Simulation summary

DFT (r2SCAN) gives P21/c-phase ZrO2 with 3.12% of the cation sites taken by Sc and 1.56% of the anion sites taken by Cl (fully relaxed, single Zr31ScO63Cl SQS) (remark: not checked against measurements) an energy relative to the polar Pca21 phase of -48.0 meV per formula unit.
optB88-vdW on rev-vdW-DF2 geometries gives an ordered monolayer of the phosphonic acid C12H27O3P (R-PO(OH)2 → RPO3H* + H*, R = dodecyl, H* on a surface anion) on bare (10-10) surface of GaN (coverage 2.43 molecules nm⁻², 2 per surface cell) (remark: not checked against measurements; protons moved, so the layer isn't quite the equation's product) a reaction energy per molecule (from the uncoated surface and the gas, negative if favourable) of -6.48 eV.
RPBE on r²SCAN geometries predicts that vacancy-assisted Au migration in AlSc (space group No. 221) (on the Al sublattice, in a pair with one Al vacancy) (remark: not checked against measurements; the whole cell distorts, so it may depend on the cell's size; an upper bound; activation energies built on it missed their lab check) has a migration barrier (in all three dimensions) of 2.42 eV and a top of the highest hop in which the guest moves (above the lowest guest-vacancy pair) of 1.61 eV.
ωB97M-V/SMD//B3LYP-D4 gives the Si-H bond cleavage of cluster SiH2(GeH3)-H (SiGe model) by HF2⁻(aq) with NH4⁺(aq) (3 additional explicit water molecules, 1 M preassociated etchant, associative pathway) (remark: this method missed its lab check) an electronic energy of the reactant complex relative to the separated reactants of -21.3 kJ/mol, an electronic energy of the first transition state relative to the separated reactants (Si-F forms and 2 H transfers) of 23.5 kJ/mol, an electronic energy of the intermediate relative to the separated reactants (adduct) of 9.2 kJ/mol, an electronic energy of the second transition state relative to the separated reactants (Si-H breaks and H transfer) of 28.1 kJ/mol and an electronic energy of the product complex relative to the separated reactants of -90.0 kJ/mol.
B2GP-PLYP-D3(BJ)//ωB97X-D3(BJ) predicts that the gas-phase ion-pair formation e⁻ + Ti(NH2)3(NMe2) → Ti(NH2)3⁻ + NMe2⁺ (rearranged) + e⁻ (remark: not checked against measurements; a ground state's spin is unsure) has a thermochemical threshold energy at 0 K of 9.34 eV.
DFT (r2SCAN) predicts that an O atom (bonded to 3 In and 1 Ga; to 2 In and 1 Ga without the defect; 2.83 Å from the defect) at interstitial H (charge -1; as H on metal; nearest metals In at 1.8 Å, In at 1.9 Å, Ga at 2.6 Å, Ga at 3.0 Å and Ga at 3.1 Å) in non-crystalline In-Ga oxide of metal composition In:Ga = 1:2 (remark: not checked against measurements; a learned potential made the glass; usually not the lowest form at this charge; includes a lasting rearrangement of the glass; without the cell's charged background, about 0.2 eV higher per unit of positive charge; with the core hole its sign may differ) has an initial-state O 1s binding-energy shift (relative to its element's mean in the defect-free film) of -0.01 eV and an initial-state O 1s binding-energy shift (relative to the same atom without the defect) of -0.04 eV.
DD-RSH-CAM gives B(O) in zircon-type O4SiZr (remark: a charge may not be stable) a transition level above valence band (+3/+2) of 4.78 eV, a transition level below conduction band (+3/+2) of 3.21 eV, a transition level above valence band (+2/+1) of 4.88 eV and a transition level below conduction band (+2/+1) of 3.12 eV.
transition-state theory on PBEsol predicts that one Pd adatom at the A step of Ru(0001), the step with a square microfacet (remark: the same calculation in r2SCAN+rVV10 missed its lab check on barriers) has a rate per path of hopping on the terrace (25 °C) of 1e+09 s⁻¹, a rate per path of hopping on the terrace (100 °C) of 4.8e+09 s⁻¹, a rate per path of hopping on the terrace (250 °C) of 2.7e+10 s⁻¹ and a rate per path of hopping on the terrace (400 °C) of 7.1e+10 s⁻¹.
DFT (r2SCAN) predicts that H(i)–v(Sc) in C-type O3Sc2 (charge -2, C1 symmetry, local vibrational mode: the highest of 3, mainly a stretch of O-H) (remark: rough, as the stretch pulls hard on its neighbours) has a harmonic wavenumber of 3402 cm-1, a harmonic wavenumber (D in place of the defect's H) of 2479 cm-1 and a harmonic wavenumber (¹⁸O in place of ¹⁶O at an O 0.98 Å from the defect's H) of 3391 cm-1.
RPBE//rev-vdW-DF2 gives the elementary step H2O2* → 2 OH* on an Rh(111) slab with 1.9 EtCp/nm² precoverage (surface cell area 1.57 nm²) an activation barrier from the adsorbed reactant of 0.37 eV and a reverse activation barrier from the separately adsorbed products of 2.54 eV.
DFT (r2SCAN) predicts that an O atom (bonded to 2 In and 2 Zn; 3.49 Å from the defect) at an O vacancy (charge 0; the missing O was bonded to 1 In and 3 Zn; nearest metals In at 1.5 Å, Zn at 1.9 Å, Zn at 2.2 Å, Zn at 2.9 Å and Zn at 3.3 Å) in non-crystalline In-Zn oxide of metal composition In:Zn = 1:1 (remark: not checked against measurements; a learned potential made the glass; with the core hole its sign may differ) has an initial-state O 1s binding-energy shift (relative to its element's mean in the defect-free film) of 0.50 eV and an initial-state O 1s binding-energy shift (relative to the same atom without the defect) of 0.08 eV.
DFT (r2SCAN) gives an O atom (bonded to 1 In, 1 Ga and 1 Zn; 2.74 Å from the defect) at an O vacancy holding one H (charge +1; as H on metal; the missing O was bonded to 1 In, 1 Ga and 1 Zn; nearest metals Ga at 1.9 Å, In at 2.1 Å, Zn at 2.2 Å, Ga at 3.5 Å and Zn at 3.6 Å) in amorphous 1:4:1 indium-gallium-zinc oxide (remark: not checked against measurements; a learned potential made the glass; without the cell's charged background, about 0.2 eV higher per unit of positive charge; with the core hole its sign may differ) an initial-state O 1s binding-energy shift (relative to its element's mean in the defect-free film) of -0.02 eV and an initial-state O 1s binding-energy shift (relative to the same atom without the defect) of 0.20 eV.
CCSD(T) with measured sublimation enthalpies and rev-vdW-DF2's formation energy of the solid predicts that the reaction 9 Cu(P(CH3)3)(acac)(g) + 13 Al(C2H5)3(g) → Cu9Al4(s) + 9 Al(C2H5)2(acac)(g) + 9 P(CH3)3(g) + 21 C2H4(g) + 21/2 H2(g) (acac: acetylacetonate) has a reaction enthalpy at 298 K of -6.08 eV.
BEEF-vdW on rev-vdW-DF2 geometries predicts that an ordered monolayer of the amine C12H27N (R-NH2 → RNH2*, R = dodecyl) on bare tetragonal SrTiO3(001), TiO2-ended (remark: not checked against measurements; a small difference, which magnifies errors) has a reaction energy per added molecule (on going from 3.30 to 4.95 per nm², negative if favourable) of -1.3 eV.
HSE06 band edges on the r²SCAN+rVV10 line-up gives a shorted MIM structure with ruthenium-terminated RuAl(001) plates and a (001)-oriented P4mm KNbO3 insulator (16 cation planes, NbO2/KO terminated (bottom/top), CsCl-type RuAl electrodes strained to the film, abrupt monodomain model, P pointing toward the top interface) (remark: this method missed its lab check; the electrode is strained by up to 5.8%; sensitive to the k-mesh; carriers spilled into the film in r2SCAN+rVV10, so barriers and fields reflect a pinned band edge, not the interface) an electron barrier (interface that the polarization points away from) of 0.72 eV, an electron barrier (interface that the polarization points toward) of -0.05 eV, a hole barrier (interface that the polarization points away from) of 2.19 eV and a hole barrier (interface that the polarization points toward) of 2.96 eV.
hybrid DFT (HSE06) gives Sb(Si)–S(Si) in Si (charge 0, spin 1/2, about C3v symmetry, nucleus: Si with 4 Si at 2.36 to 2.37 Å, 5.87 Å from the atom with the most spin, mean of 6 alike) (remark: the cell is far too small for this state; the isotropic part lacks core polarization) an isotropic ²⁹Si hyperfine coupling a of -20.7 MHz and an axial ²⁹Si hyperfine coupling b (A∥ = a + 2b) of -0.46 MHz.
rev-vdW-DF2//r²SCAN+rVV10 gives the etch step *TiCl2 + *O + HF(g) + H2O(g) → *TiCl2-F + *O-H + H2O(g), where F is shared with Ti (HF splitting its H-F bond over TiCl2 and O, with H2O as the proton's relay) on chlorinated (110) face of rutile-phase TiO2 carrying 2.6 terminally bound and 2.6 bridge-bonded chlorine atoms per nm² (site with one Ti having initial d(Ti–O) = 1.83, 1.84, 1.96, 2.01 Å and d(Ti–Cl) = 2.47, 2.50 Å, cell area 1.15 nm²) (remark: not checked against measurements; a barrierless path may exist; a higher saddle may lie on the way; includes the strain of a crowded layer; other bonds change too; sensitive to the slab's thickness; the barrier may be largely the molecule's release from another site; the product isn't quite the equation's; the saddle covers only a later part of the step; the saddle covers only part of the step) a reverse barrier (from the adsorbed products) of 0.19 eV.
r²SCAN on HSE06 geometries predicts that Ir(Ga) in β-Ga2O3 (charge +1, spin 1/2, on the Ga site with 6 O at a mean 2.00 Å, about Cs symmetry, nucleus: Ga with 6 O at 1.91 to 2.14 Å, 3.13 Å from the atom with the most spin, mean of 2 alike) (remark: the isotropic part lacks core polarization; in a test radical the isotropic part was over 25% off the all-electron value) has an isotropic ⁶⁹Ga hyperfine coupling a of 25.2 MHz and an axial ⁶⁹Ga hyperfine coupling b (A∥ = a + 2b) of 1.25 MHz.
r²SCAN+rVV10 predicts that the band of the Si-O stretch of OH bonded to Si (mixed with the bend of OH bonded to Si; motion of the slab's own bonds; 5 modes per cell) at the reacting site before the step O-SiMe3* + MoO2Cl2 → O-MoO2Cl* + SiMe3Cl (earlier: SiMe3(NMe2) binds at O-H and loses NMe2 as HNMe2) on α-cristobalite SiO2(101) with a single-silanol density of 4.9 nm⁻² (cell area 1.6 nm²) (remark: such values missed their lab check in r2SCAN+rVV10) has a harmonic wavenumber of the band's lowest mode of 894 cm-1 and a harmonic wavenumber of the band's highest mode of 976 cm-1.
G0W0@ωB97X-D3(BJ)//ωB97X-D3(BJ) gives gaseous SnH2(OMe) (name: dihydrido(methoxo)tin) (remark: not checked against measurements) a binding energy of occupied level 1 (counted from the highest, with levels of like energy grouped) of 8.4 eV, a binding energy of occupied level 2 (counted from the highest, with levels of like energy grouped) of 10.3 eV, a binding energy of occupied level 3 (counted from the highest, with levels of like energy grouped) of 10.7 eV, a binding energy of occupied level 4 (counted from the highest, with levels of like energy grouped) of 11.1 eV, a binding energy of occupied level 5 (counted from the highest, with levels of like energy grouped) of 11.7 eV and a binding energy of occupied level 6 (counted from the highest, with levels of like energy grouped) of 12.2 eV.
CCSD(T)//ωB97X-D3(BJ) gives the protonolysis reaction Zr(NH2)2F2(g) + NH3(g) → Zr(NH2)3F(g) + HF(g) (remark: the same calculation in ωB97M-V missed its lab check on transition metals' reaction enthalpies) a reaction enthalpy at 298 K of 110.4 kJ/mol.
ωB97M-V/SMD//B3LYP-D4 predicts that the wet-etch step in which aqueous F⁻ breaks the Si-H bond on silicon (modeled as the cluster Si(SiH3)3-H) (no extra explicit waters, [etchant] = 1 mol/L, by an associative mechanism) (remark: this method missed its lab check; with so few waters the separated reactants lie too high, so the etchant seems too reactive) has a Gibbs energy of the reactant complex relative to the separated reactants (25 °C) of -3.4 kJ/mol, a Gibbs energy of the intermediate relative to the separated reactants (adduct, 25 °C) of -25.5 kJ/mol and a Gibbs energy of the product complex relative to the separated reactants (25 °C) of 71.1 kJ/mol.
DFT-PBEsol predicts that Au migration by the interstitial mechanism in alpha-quartz GeO2 (space group P3121) (path: the lowest for long-range travel along one line, charge +1) (remark: not checked against measurements) has a migration barrier of 0.64 eV.
hybrid DFT (HSE06) predicts that Ti(Hf) in HfO4Si (space group No. 141) (charge -1, spin 1/2, about D2d symmetry, nucleus: Ti with 8 O at 2.12 to 2.27 Å, part of the defect and with the most spin) (remark: transition-metal guests' couplings missed their lab check; much of the isotropic part may be the PAW potential's error; the orbital term is left out, and may be large) has a principal ⁴⁷Ti hyperfine value (smallest in size) of 27.7 MHz, a principal ⁴⁷Ti hyperfine value (middle in size) of 27.7 MHz, a principal ⁴⁷Ti hyperfine value (largest in size) of 84.5 MHz and a core-polarization part of the isotropic ⁴⁷Ti hyperfine coupling of 64.5 MHz.
HSE06 ΔSCF on r²SCAN+rVV10 geometries gives a surface O atom (bonded to 3 La, and to Al of the adsorbate; 0.7 Å below the adsorbate-free surface's top heavy atom) beside the adsorbed product of the step O-H* + AlMe2Cl → O-AlMeCl* + CH4 on hydroxylated hexagonal La2O3(0001) (10.0 OH/nm²) (areal coverage of 0.83 per square nanometer) (remark: its lab check passed, but had no case like this; one of several forms of this termination; the surface is metastable, as it has a lower form; the substrate's O line converged slowly; the product may have lower forms; a little less sure, as it converged slowly) a core-level O 1s binding-energy shift (relative to the substrate's own line) of 0.86 eV.
one-shot HSE06 on r²SCAN+rVV10 orbitals and geometries gives a Pbcn HfO2 (100) slab in vacuum (6 cation layers) (indexed with a = 4.9 Å, b = 5.7 Å, c = 5.2 Å, clean slab biaxially strained by -1.5%) (remark: not checked against measurements; it may have no barrier to the lower form; only metastable) a surface energy (mean of both faces, relative to the equally strained crystal) of 2.09 J/m² and an energy relative to the bulk monoclinic (P21/c) phase without strain of 705.7 meV per cation.
r²SCAN+rVV10//rev-vdW-DF2 gives COOH on Ir(111) in the presence of preadsorbed acac (1.9 ligands/nm²) (1.61 nm² cell, acac: acetylacetonate) (remark: the same calculation in rev-vdW-DF2 missed its lab check on clean surfaces) a formation energy (against H2O(g), CH4(g) and H2(g)) of 0.86 eV.
ωB97X-D3(BJ) gives the gas-phase protolysis GaF3 + CH3CH(CH3)OH → Ga(CH3CH(CH3)O)F2 + HF a Ga-O distance (new bond in the first product) of 1.75 Å, a Ga-O Mayer bond order (new bond in the first product) of 1.17, a Hirshfeld charge on the Ga in the first product of 0.74 e, a H-F distance (new bond in the second product) of 0.93 Å and a H-F Mayer bond order (new bond in the second product) of 0.97.
r²SCAN ΔSCF on r²SCAN+rVV10 geometries predicts that a C atom (in C4H12HfN2; bonded to 3 H and N; C-N 1.46 Å; one of 3 alike) of the adsorbed product of the step Hf(NMe2)3* → Hf(NMe2)2* + NMe2* (earlier: Hf(NMe2)4 dissociates at its bond to NMe2) on clean (100) surface of TiN (areal coverage of 0.86 per square nanometer) (remark: its lab check passed, but had no case like this; the program warned about the relaxation's electronic state; the product may have lower forms) has a core-level C 1s binding energy (from the Fermi level, calibrated to one measured line) of 286.43 eV.
DFT (r2SCAN) gives AlSb (F-43m) at 6.25% Te occupancy of the Sb site (1.1×10²¹ Te atoms per cm³) (periodic dopant array, charge state q = 0, cell fixed to the undoped r2SCAN+rVV10 lattice, no SOC) (remark: not checked against measurements; the sampled k-points may miss some valleys) a Fermi level above the conduction band edge (undoped host with as many electrons in jellium) of 0.276 eV.
HSE06 on r²SCAN+rVV10 geometries predicts that rutile-structured TiO2 with 1 erbium substituted for titanium and 1 interstitially incorporated hydrogen per 16 formula units (stress-free P1 structure, lowest-energy arrangement identified) (remark: not checked against measurements; the rutile cell can't hold a distortion that may lower it; 4f levels left out) has a theoretical band gap of 3.49 eV.
DD-PBE0 gives Cl_O in amorphous In-Ga oxide (In:Ga = 1:5) (remark: a learned potential made the glass; not checked against measurements) a standard deviation over sites of the reaction energy of filling the O vacancy (from ½Cl2, charge 0 when empty and +1 when filled, Fermi level at the conduction band minimum) of 0.44 eV.